Calculated properties

| Formula | Space group | Case | Functional | Magnetic moment [μB/atom] |
|---|---|---|---|---|
| GaVF3 | Pm-3m, No. 221 | under biaxial strain of +2% in the (001) plane | HSE06 hybrid DFT | 0.00 |